First-principles data

Compound & Case & Method & Remark & Smallest bonded Mo–Mo distance [Å] & Longest Mo–Mo bond [Å] & Bond length between surface Mo and adsorbate Cl [Å] \\
\hline
adsorbate-free Mo(110) & surface Mo atom (bonded to 10 Mo, and to Cl of the adsorbate; level with the adsorbate-free surface's top heavy atom; one of 4 alike) beside the adsorbed product of the step BCl3 → BCl2* + Cl*, adsorbed at an areal density of 0.89/nm² & r2SCAN+rVV10 & the product may have lower forms & 2.62 & 3.15 & 2.57 \\